Ag$_{2}$CuSiS$_{4}$ in I-4, #82, neutral V$_{\mathrm{Cu}}$, periodic cell with 32 atoms by DFT-LDA (remark: doubtful: the average over energy may be far from the value at the Fermi level itself, and can even change the other way) → D(E) averaged from about 0.4 eV below to about 0.4 eV above E$_{F}$ 0.598 states/eV per atom
In$_{5}$Ga$_{3}$P$_{4}$As$_{4}$ in Cm, #8 by DFT (PBEsol) → volume 24.6 Å³ per atom